Calculated properties

compound & system & theory & remark & BE of occupied level 37 (levels counted from the highest, degeneracies grouped) [eV] & BE of occupied level 38 (levels counted from the highest, degeneracies grouped) [eV] \\
\hline
gaseous CuH(hfac) & name: (hexafluoroacetylacetonato)hydridocopper & G0W0@ωB97X-D3(BJ)//ωB97X-D3(BJ) & not checked against measurements & 33.2 & 38.5 \\